Computed values

monoclinic ZnGaInO<sub>4</sub> (space group #10), Hf–Zn defect pair (Hf<sub>In</sub>–Zn<sub>Ga</sub>), Ga and Zn ordered in rows, charge +1, spin 1/2, on the In site with 6 O at a mean 2.19 Å, about Cs symmetry, nucleus: Zn with 4 O at 1.96 to 1.99 Å, part of the defect, 2.64 Å from the atom with the most spin / DD-PBE0 on HSE06 geometries (remark: the isotropic part lacks core polarization) / isotropic ⁶⁷Zn hyperfine coupling a -12.0 MHz / axial ⁶⁷Zn hyperfine coupling b (A∥ = a + 2b) 1.15 MHz